Crystal & Symmetry & Theory & Vibrational free energy at 50 K [meV atom⁻¹] & Vibrational free energy at 100 K [meV atom⁻¹] & Vibrational free energy at 200 K [meV atom⁻¹] & Vibrational free energy at 298 K [meV atom⁻¹] & Vibrational free energy at 600 K [meV atom⁻¹] & Vibrational free energy at 1000 K [meV atom⁻¹] \\
\hline
ZrSeS & No. 11 & r2SCAN+rVV10 & 34 & 30 & 12 & -16 & -145 & -375 \\